Computed values

When Ti on Hf's site next to Y on Hf's site in HfO2 (Pca21) (charge 0, spin 1/2, about C1 symmetry, nucleus: Ti with 7 O at 1.88 to 2.29 Å, part of the defect, 2.15 Å from the atom with the most spin) is calculated with HSE06 (remark: a lower, rearranged state exists; the electron may be partly the host's own), the ∫(ρ↑ − ρ↓) dV over the atom's Voronoi cell is -0.039 electrons, the PAW-sphere s spin population of the atom is -0.002 electrons, the spin-up minus spin-down p occupation in the atom's PAW sphere is -0.003 electrons and the atomic d spin population ρ_d (PAW sphere) is -0.037 electrons.

When Ti on Si's site next to interstitial N in 4H-SiC (P63mc) (4H polytype, charge 0, spin 1/2, on the quasi-cubic site of Si, about Cs symmetry, nucleus: Ti with 1 N at 1.92 Å and 4 C at 2.01 to 2.06 Å, part of the defect, 1.92 Å from the atom with the most spin) is calculated with HSE06, the ∫(ρ↑ − ρ↓) dV over the atom's Voronoi cell is -0.015 electrons, the PAW-sphere s spin population of the atom is -0.001 electrons, the spin-up minus spin-down p occupation in the atom's PAW sphere is -0.001 electrons and the atomic d spin population ρ_d (PAW sphere) is -0.015 electrons.